{"formula": "Sc4PdGa3", "sg": "Pmm2, orthorhombic", "case": "Va_Pd⁰ center, 32-atom supercell, elemental reference states", "xc": "hybrid DFT (HSE06)", "remark": "doubtful: it includes the strain energy of another functional's geometry", "defect formation enthalpy ΔH_f [eV]": 2.85}
{"formula": "LiAgAl2S4", "sg": "I-4, tetragonal", "case": "Va_Al⁰ center (site 2 of 2), 32-atom supercell, elemental reference states", "xc": "r2SCAN+D3(BJ)", "defect formation enthalpy ΔH_f [eV]": 7.01}
{"formula": "SrBiBS4", "sg": "P-1, triclinic", "case": "Va_Sr⁰ center, 28-atom supercell, elemental reference states", "xc": "hybrid DFT (HSE06)", "remark": "doubtful: it includes the strain energy of another functional's geometry", "defect formation enthalpy ΔH_f [eV]": 6.13}
{"formula": "Ta2NbV3N6", "sg": "P-6, hexagonal", "case": "neutral antisite vanadium on the Ta sublattice (site 2 of 2), 36-atom supercell, elemental reference states", "xc": "PET-MAD-S 1.6 (machine-learned potential)", "defect formation enthalpy ΔH_f [eV]": 0.83}
{"formula": "MgGa2Se2Te2", "sg": "P1, triclinic", "case": "Va_Ga⁰ center (site 1 of 2), 35-atom supercell, elemental reference states", "xc": "DFT (PBEsol)", "defect formation enthalpy ΔH_f [eV]": 2.62}
{"formula": "Fe2ZrO5", "sg": "Cmcm, orthorhombic", "case": "Va_Fe⁰ center, 48-atom supercell, elemental reference states", "xc": "r2SCAN+rVV10", "remark": "doubtful: it includes the strain energy of another functional's geometry", "defect formation enthalpy ΔH_f [eV]": 5.44}
{"formula": "ScHfN2", "sg": "R-3m, rhombohedral", "case": "Hf_Sc⁰ center, 28-atom supercell, elemental reference states", "xc": "OFR2", "remark": "doubtful: it includes the strain energy of another functional's geometry", "defect formation enthalpy ΔH_f [eV]": 0.51}
{"formula": "Ta3WTi2C6", "sg": "P-1, triclinic", "case": "W_Ti⁰ center, 24-atom supercell, elemental reference states", "xc": "DFT (PBEsol)", "defect formation enthalpy ΔH_f [eV]": 2.19}